Simulation summary

compound  symmetry  system  functional  density of states within about 0.4 eV of the Fermi level [states/eV per atom]
trigonal diplatinum silicide (Pt2Si)  P31m  scandium dopant on a platinum site (Sc_{Pt}) (4-fold site), sublattice concentration 1/18  PBEsol  0.251